DFT results

Within r2SCAN, Ge2RhRuY2 in #26 is found to have an Y 4d orbital occupancy per atom of 2.1, a normalized first moment of the occupied Y 4d projected density of states about E_F of -2.39 eV, a Ru 4d orbital occupancy per atom of 7.5, a normalized first moment of the occupied Ru 4d projected density of states about E_F of -2.16 eV, a Rh 4d orbital occupancy per atom of 8.4 and a normalized first moment of the occupied Rh 4d projected density of states about E_F of -2.62 eV.